Computed values

Calculations on C on O's site in HfZrO4 (Pc) (on the O site with 2 Hf + 2 Zr neighbours at a mean 2.19 Å, net spin 0 μB at charge +2 and 1 μB at charge +1, in a metastable form at charge +2) with r²SCAN (remark: one charge is never the lowest (negative U); such energies were too low in their lab check) yield a vertical emission energy for radiative electron capture at charge state +2 of 1.22 eV and a vertical optical ionization energy, electron to the conduction band, initial charge state +1 of 3.74 eV.